Calculated properties

## Zr2NiAu3Al2 (P3m1, trigonal)
HSE06 results
bulk modulus: 150 GPa

## K2NaCrH6 (Fm-3m, cubic)
MACE-MPA-0+D3(BJ) (machine-learned potential) results
bulk modulus: 25 GPa

## Ni8CuAg5 (Amm2, orthorhombic)
EAM (force field) results
bulk modulus: 114 GPa

## Y3LuAs2SbBi (Pm, monoclinic)
PET-OMat-S (machine-learned potential) results
bulk modulus: 64 GPa

## Cd4ZnSe3S2 (C2, monoclinic)
Stillinger-Weber (force field) results
bulk modulus: 61 GPa

## ordered Ba0.8Ca0.2F2 (I4/m, tetragonal)
PET-MAD-S 1.6 (machine-learned potential) results
bulk modulus: 64 GPa

## Y3Sc3In2N8 (P2/m, monoclinic)
PBEsol results
bulk modulus: 185 GPa

## HgZn3STe3 (Amm2, orthorhombic)
PBEsol results
bulk modulus: 52 GPa

## Sc4InC2S (P-6m2, hexagonal)
PET-OMat-S (machine-learned potential) results
bulk modulus: 88 GPa

## Ca6CuPd2Au3 (Cmmm, orthorhombic)
PBEsol results
bulk modulus: 56 GPa

## RhNi3 (Pm-3m, cubic)
PBEsol results
bulk modulus: 234 GPa

## Rh2InP (Pmmn, orthorhombic)
PET-OMAD-S (machine-learned potential) results
bulk modulus: 153 GPa

## ZrCoGe (P4/nmm, tetragonal)
PBEsol results
bulk modulus: 166 GPa

## IrRh2Al3 (P4/mmm, tetragonal)
PBEsol results
bulk modulus: 224 GPa

## Sc2CoP (Amm2, orthorhombic)
r²SCAN results
bulk modulus: 116 GPa

## Cr3CN (Cmcm)
PBEsol results
bulk modulus: 349 GPa